Calculated properties

We ran DFT (PBEsol) on Ag4InGaO8 in I-4 (remark: doubtful: the cell and its end members may not have kept one structure) and found that its mixing energy relative to Ag2InO4 and Ag2GaO4 in the I41/a structure is 12.35 meV atom⁻¹.